Computed values

According to optB88-vdW, ordered Hf$_{0.25}$Ti$_{0.75}$S$_{1.75}$Se$_{0.25}$ (P3m1) (at a pressure of 4.5 GPa) has a density of states within about 0.4 eV of the Fermi level of 0.204 states/eV per atom.
At the DFT (PBEsol) level, spinel Cr$_2$FeO$_4$ (remark: doubtful) shows a density of states within about 0.4 eV of the Fermi level of 0.451 states/eV per atom and a spin polarisation near the Fermi level of 85.59 %.
At the revTPSS level, Cl$_2$Cu$_2$Mg$_3$O$_4$ (I4/mmm) shows a density of states within about 0.4 eV of the Fermi level of 0.139 states/eV per atom.
At the optB88-vdW level, WMo3Te8 (Pm) (at 8 GPa) shows a density of states within about 0.4 eV of the Fermi level of 0.338 states/eV per atom.
At the DFT (PBEsol) level, Si$_2$TiV (Pmm2) (+2.4% (010) biaxial strain) shows a density of states within about 0.4 eV of the Fermi level of 0.718 states/eV per atom.
According to r2SCAN meta-GGA, Al$_5$Mo (P6$_3$22) (ε_[0001] = -1%, uniaxial) has a density of states within about 0.4 eV of the Fermi level of 0.182 states/eV per atom, an energy relative to the unstrained cell of 1.291 meV/atom and a uniaxial stress, positive in tension of -2.833 GPa.
At the DFT (PBEsol) level, LaSi2 (P4132) shows a density of states within about 0.4 eV of the Fermi level of 0.688 states/eV per atom.
According to DFT (PBEsol), GeSiW (Ibam) (ε_[010] = -2.4%, uniaxial) has a density of states within about 0.4 eV of the Fermi level of 0.206 states/eV per atom, an energy relative to the unstrained cell of 11.65 meV/atom and a uniaxial stress, positive in tension of -11.07 GPa.
At the vdW-DF-C09 level, Al$_8$CoNiRh$_2$Ru$_4$ (Cmmm) shows a density of states within about 0.4 eV of the Fermi level of 0.444 states/eV per atom.
At the LAK level, Ta3AlC2 (P63/mmc) (-2.25% biaxial strain in the (0001) plane) shows a density of states within about 0.4 eV of the Fermi level of 0.128 states/eV per atom.
At the r2SCAN+rVV10 level, Al$_7$Au$_3$Lu (R$\bar{3}$c) shows a density of states within about 0.4 eV of the Fermi level of 0.178 states/eV per atom.
According to DFT (PBEsol), Ta2Si2CGe3 (Cmm2) (at 8 GPa) has a density of states within about 0.4 eV of the Fermi level of 0.392 states/eV per atom.
According to r2SCAN+D3(BJ), Pt$_3$SSe$_7$Ti (Pm) (at a pressure of 3 GPa) (remark: doubtful) has a density of states within about 0.4 eV of the Fermi level of 0.205 states/eV per atom.
At the revTPSS level, Al$_2$C$_4$Mo$_3$Ta$_3$ (P3m1) shows a density of states within about 0.4 eV of the Fermi level of 0.421 states/eV per atom.
According to optB88-vdW, Si$_8$Ti$_3$W$_3$Zr$_2$ (Pmm2) has a density of states within about 0.4 eV of the Fermi level of 0.570 states/eV per atom.
According to r2SCAN meta-GGA, Ge$_7$Ni$_7$PtSi (Cm) (+1.6% biaxial strain parallel to (001), zero out-of-plane strain) has a density of states within about 0.4 eV of the Fermi level of 0.321 states/eV per atom, an energy relative to the unstrained cell of 6.748 meV/atom and a mean in-plane stress, positive in tension of 4.586 GPa.
According to DFT-LDA, AsSZn (Pnma) has a density of states within about 0.4 eV of the Fermi level of 0.220 states/eV per atom.
At the DFT (PBE) level, pyrite-type Bi$_2$Pt shows a density of states within about 0.4 eV of the Fermi level of 0.383 states/eV per atom.
At the DFT (PBEsol) level, Fe$_6$Ge$_2$Si$_3$Sn (P3m1) (ε_[0001] = +1.2%, uniaxial) shows a density of states within about 0.4 eV of the Fermi level of 0.862 states/eV per atom, a spin polarisation near the Fermi level of -59.20 %, a largest spin moment on one atom of 1.198 μB, an energy relative to the unstrained cell of 1.174 meV/atom and a uniaxial stress, positive in tension of 2.461 GPa.
According to r2SCAN meta-GGA, hexagonal Mg$_2$Ni (at a pressure of 15 GPa) has a density of states within about 0.4 eV of the Fermi level of 0.409 states/eV per atom.
According to DFT (PBEsol), ordered Ta$_{0.25}$Nb$_{1.75}$CN (C2) (+1.6% (001) biaxial strain) has a density of states within about 0.4 eV of the Fermi level of 0.533 states/eV per atom, an energy relative to the unstrained cell of 9.224 meV/atom and a mean in-plane stress, positive in tension of 8.368 GPa.
According to rSCAN, FeSb (Cmcm) (+1% (001) biaxial strain) has a density of states within about 0.4 eV of the Fermi level of 0.691 states/eV per atom and a largest spin moment on one atom of 2.187 μB.
According to r2SCAN+rVV10, Li6CoMnN4 (I222) (+0.75% biaxial strain in the (001) plane) (remark: doubtful) has a density of states within about 0.4 eV of the Fermi level of 0.406 states/eV per atom.
According to DFT (PBE), IrSi$_8$Ti$_4$W$_3$ (Pm) (at a pressure of 12 GPa) has a density of states within about 0.4 eV of the Fermi level of 0.585 states/eV per atom.